At the r²SCAN+rVV10 level, a two-dimensional structure of I1 Mo1 P1 in #186 (1 layer thick) shows a cleavage energy of 0.85 J/m².
At the PET-MAD-S 1.6 (machine-learned potential) level, AuCuSn2 intermetallic in #164 shows a GH of 27.68 GPa, a polycrystalline Young's modulus (Hill) of 74.68 GPa, an elastic stiffness c11 of 111.2 GPa, an elastic stiffness c12 of 71.54 GPa, an elastic stiffness c13 of 56.19 GPa and an elastic stiffness c33 of 154.5 GPa.